Simulation summary

Q: What does PBE+U give for Ba3MnSb2O9 (C2/c)?
A: The net magnetic moment μ is 0.33 μB per atom.

Q: What does PBE+U give for NaMnTiO4 (Pnma)?
A: The net magnetic moment μ is 0.00 μB per atom.

Q: What does GGA-PBEsol give for AgAuS (Cmcm) (biaxial ε_∥ = -0.75%, (001) plane)?
A: The lattice constant a is 4.428 Å, the lattice parameter b is 7.120 Å, the unit-cell parameter c is 7.543 Å, the density ρ is 9.410 g/cc, the average nearest-neighbor distance ⟨d_NN⟩ is 2.382 Å and the distance from silver to the closest atom in its first coordination shell is 2.423 Å.
When unstrained AgAuS (petrovskaite) is measured, the density is 9.44 g/cm³ (X-ray density).

Q: What does PET-OMat-S (machine-learned potential) give for TaNbMo2C2 (P3m1)?
A: The volume per atom is 13.3 Å^3/atom.